DFT results

- TaV₄W₅ (space group P4/mmm): r²SCAN (remark: metallic, and in good metals electrons carry most of the heat) B/G ratio 4.25, speed of longitudinal sound waves 4.83 km/s, vt 2.04 km/s, average acoustic velocity 2.31 km/s, Debye temp. 279 K, minimal lattice thermal conductivity (k_min) 0.82 W m⁻¹ K⁻¹
- Cu₂AuZn₃ (space group Cmmm): r²SCAN (remark: metallic, and in good metals electrons carry most of the heat) B/G ratio 3.71, speed of longitudinal sound waves 4.15 km/s, vt 1.85 km/s, average acoustic velocity 2.08 km/s, Debye temp. 260 K, minimal lattice thermal conductivity (k_min) 0.77 W m⁻¹ K⁻¹
- YScMn2Si2 (space group P4mm): r²SCAN (remark: metallic, and in good metals electrons carry most of the heat) B/G ratio 1.38, speed of longitudinal sound waves 6.17 km/s, vt 3.74 km/s, average acoustic velocity 4.13 km/s, Debye temp. 469 K, minimal lattice thermal conductivity (k_min) 1.1 W m⁻¹ K⁻¹
- La₃Mg₄In₄ (space group Immm): r²SCAN (remark: metallic, and in good metals electrons carry most of the heat) B/G ratio 1.36, speed of longitudinal sound waves 4.32 km/s, vt 2.63 km/s, average acoustic velocity 2.91 km/s, Debye temp. 287 K, minimal lattice thermal conductivity (k_min) 0.59 W m⁻¹ K⁻¹